Computed values

Crystal; System; Functional; Remark; Log10 of the rate constant of crossing the barrier in s⁻¹ (from the adsorbed state, 25 °C); Log10 of the rate constant of crossing the barrier in s⁻¹ (from the adsorbed state, 250 °C); Log10 of the rate constant of crossing the barrier in s⁻¹ (from the adsorbed state, 600 °C)
amorphous SiO2 with 1.4 free OH per nm²; etch step (*O)3SiF + HF(g) → (*O)2SiF2 + *OH (HF breaking the Si-O back bond, with a neighbouring group of the surface as the proton's relay), at the Si that starts bonded to F at 1.58, O at 1.63, O at 1.63 and O at 1.65 Å, whose 1.63 Å bond breaks, 1.45 nm² cell; transition-state theory on HSE06-D3(BJ)//r2SCAN+rVV10 with a ωB97M-V cluster correction; "r2SCAN+rVV10 missed its lab check on barriers; one patch of a glass that a learned potential made; one site of one small amorphous model; other bonds change too; the surface is metastable, as it has a lower form"; -15.9; -3.3; 3.3